PBEsol predicts that In (Fm-3m) has a density of states N(E) averaged over approximately EF ± 0.2 eV of 0.468 states/eV per atom, a ⟨vF⟩ of 14.35 10⁵ m/s, an elastic tensor component C11 of 44.51 GPa, an elastic tensor component C12 of 45.17 GPa and an elastic tensor component C44 of 10.55 GPa.
optB88-vdW predicts that FeB-type ZrSi (+0.75% biaxial strain in the (010) plane) has a density of states N(E) averaged over approximately EF ± 0.2 eV of 0.275 states/eV per atom.
LDA gives a two-dimensional structure of ZrSeTe (-1% biaxial strain in its plane) a density of states N(E) averaged over approximately EF ± 0.2 eV of 0.285 states/eV per atom, a ΔE vs. the undeformed cell of 1.823 meV/atom and an average in-plane stress (tensile positive) of -0.614 N/m.
optB88-vdW predicts that PtNiAl2 (P4/mmm) (+2.25% shear strain between [010] and [001]) has a density of states N(E) averaged over approximately EF ± 0.2 eV of 0.383 states/eV per atom, a ⟨vF⟩ of 7.641 10⁵ m/s, a ΔE vs. the undeformed cell of 1.893 meV/atom and a shearing stress of 2.023 GPa.
vdW-DF predicts that Nb5Te4 (I4/m) (on the lattice of Nb5Se4) has a density of states N(E) averaged over approximately EF ± 0.2 eV of 0.567 states/eV per atom.
PBE predicts that NbWMgKO6 (F-43m) has a density of states N(E) averaged over approximately EF ± 0.2 eV of 0.274 states/eV per atom.
PBEsol gives PbNa (Pm-3m) a density of states N(E) averaged over approximately EF ± 0.2 eV of 0.422 states/eV per atom, a ⟨vF⟩ of 11.86 10⁵ m/s, a VRH shear modulus G of 9.35 GPa, an aggregate Young's modulus Y (VRH) of 25.14 GPa, an elastic tensor component C11 of 29.54 GPa and an elastic tensor component C12 of 25.53 GPa.
PBEsol predicts that Nb2SnBaO6 (P4/mmm) has a density of states N(E) averaged over approximately EF ± 0.2 eV of 0.308 states/eV per atom.
r2SCAN gives Zr2N (P42/mnm) (+2.4% uniaxial strain along [001]) a density of states N(E) averaged over approximately EF ± 0.2 eV of 0.461 states/eV per atom, a ΔE vs. the undeformed cell of 9.085 meV/atom and a stress along the uniaxial loading direction (positive for tension) of 7.496 GPa.
WC predicts that hcp Cu has a density of states N(E) averaged over approximately EF ± 0.2 eV of 0.324 states/eV per atom and a ⟨vF⟩ of 9.655 10⁵ m/s.
PW91 predicts that VTi2Hf2N5 (I4/mmm) (at 16 GPa) has a density of states N(E) averaged over approximately EF ± 0.2 eV of 0.447 states/eV per atom.
PBE gives TaGe2 (I4/mmm) (on the lattice of WGe2) a density of states N(E) averaged over approximately EF ± 0.2 eV of 0.265 states/eV per atom and a ⟨vF⟩ of 8.110 10⁵ m/s.
AM05 predicts that Al2NiRu (P4/mmm) has a density of states N(E) averaged over approximately EF ± 0.2 eV of 0.357 states/eV per atom and a ⟨vF⟩ of 5.260 10⁵ m/s.
PBEsol predicts that orthorhombic Cu3Ge (+3.6% shear strain between [001] and [100]) has a density of states N(E) averaged over approximately EF ± 0.2 eV of 0.273 states/eV per atom, a ΔE vs. the undeformed cell of 2.781 meV/atom and a shearing stress of 1.914 GPa.
PBE+D3(BJ) predicts that ordered In0.25Ga0.75Te (P3m1) (+2% biaxial strain in the (0001) plane) has a density of states N(E) averaged over approximately EF ± 0.2 eV of 0.022 states/eV per atom, a ΔE vs. the undeformed cell of 5.662 meV/atom and an average in-plane stress (σxx + σyy)/2 (tensile > 0) of 1.438 GPa.
PBEsol gives Cr2NbSi6 (C222) (-2% biaxial strain in the (001) plane) a density of states N(E) averaged over approximately EF ± 0.2 eV of 0.466 states/eV per atom, a ΔE vs. the undeformed cell of 14.30 meV/atom and an average in-plane stress (σxx + σyy)/2 (tensile > 0) of -9.333 GPa.
PBE gives Ni2BaAs2 (C2/m) (-2% biaxial strain in the (001) plane) a density of states N(E) averaged over approximately EF ± 0.2 eV of 0.719 states/eV per atom, a ΔE vs. the undeformed cell of 6.534 meV/atom and an average in-plane stress (σxx + σyy)/2 (tensile > 0) of -2.528 GPa.
PBEsol gives Heusler Zn2AgAu a density of states N(E) averaged over approximately EF ± 0.2 eV of 0.246 states/eV per atom and a ⟨vF⟩ of 14.03 10⁵ m/s.
PBEsol gives FeCl2 (R-3m) (-0.75% biaxial strain in the (0001) plane) a density of states N(E) averaged over approximately EF ± 0.2 eV of 0.734 states/eV per atom, a ⟨vF⟩ of 1.652 10⁵ m/s, a spin polarization around the Fermi energy of -100 % and a largest on-site spin moment of 3.420 μ_B. In the lab, unstrained FeCl2 (hexagonal, R-3m) shows an ordered moment of 4.4 μB (for Fe, neutron diffraction).
PBE predicts that CoMnSb2As2 (Pm) (at 8 GPa) has a density of states N(E) averaged over approximately EF ± 0.2 eV of 0.571 states/eV per atom, a spin polarization around the Fermi energy of -50.31 % and a largest on-site spin moment of 0.885 μ_B.
PBEsol+SOC predicts that cubic Laves phase Pd2Sr (Fd-3m) has a density of states N(E) averaged over approximately EF ± 0.2 eV of 0.484 states/eV per atom.
r2SCAN gives VN (P-6m2) (on the lattice of TaN) (remark: doubtful) a density of states N(E) averaged over approximately EF ± 0.2 eV of 0.147 states/eV per atom.
PBEsol gives Ni3PdGe4 (Pm) (-2% uniaxial strain along [100]) a density of states N(E) averaged over approximately EF ± 0.2 eV of 0.325 states/eV per atom, a ΔE vs. the undeformed cell of 2.855 meV/atom and a stress along the uniaxial loading direction (positive for tension) of -2.981 GPa.
LAK predicts that AuZn2 (I4/mmm) (+1.5% uniaxial strain along [110]) has a density of states N(E) averaged over approximately EF ± 0.2 eV of 0.244 states/eV per atom and a ⟨vF⟩ of 12.68 10⁵ m/s.
optB88-vdW predicts that NbVAsP (Imm2) has a density of states N(E) averaged over approximately EF ± 0.2 eV of 0.346 states/eV per atom and a ⟨vF⟩ of 2.478 10⁵ m/s.
LDA gives a two-dimensional structure of MoS2 a density of states N(E) averaged over approximately EF ± 0.2 eV of 0.400 states/eV per atom.
PBE gives Al3Pt2 (R-3m) (on the lattice of Al3Ni2) (remark: doubtful) a density of states N(E) averaged over approximately EF ± 0.2 eV of 0.436 states/eV per atom.
PBE gives Ni4Fe (C2/m) (-0.8% uniaxial strain along [100]) a density of states N(E) averaged over approximately EF ± 0.2 eV of 1.257 states/eV per atom, a spin polarization around the Fermi energy of -73.62 %, a largest on-site spin moment of 2.699 μ_B, a ΔE vs. the undeformed cell of 0.712 meV/atom and a stress along the uniaxial loading direction (positive for tension) of -2.391 GPa.
revTPSS gives PbSi4Ge5 (I-4m2) (+2% biaxial strain in the (001) plane) a density of states N(E) averaged over approximately EF ± 0.2 eV of 0.051 states/eV per atom.
LDA predicts that MoW2Nb2 (Cm) has a density of states N(E) averaged over approximately EF ± 0.2 eV of 0.512 states/eV per atom.
PBE predicts that InTaS2 (P63/mmc) has a density of states N(E) averaged over approximately EF ± 0.2 eV of 0.396 states/eV per atom.
LDA gives HfN (P63mc) a density of states N(E) averaged over approximately EF ± 0.2 eV of 0.641 states/eV per atom, a ⟨vF⟩ of 4.415 10⁵ m/s and a relative energy (rocksalt phase = 0) of 564.5 meV/atom.